Simulation summary

amorphous 4:2:3 indium-gallium-zinc oxide, O atom (of those within 4 Å) whose 1s level changes most at an O vacancy (charge +2) | LAK ΔSCF on r2SCAN geometries (remark: not checked against measurements; a learned potential made the glass; some sites aren't minima in HSE06; some sites include a lasting rearrangement of the glass) | 1σ spread of the O 1s core-level binding-energy shift over 24 sites 0.57 eV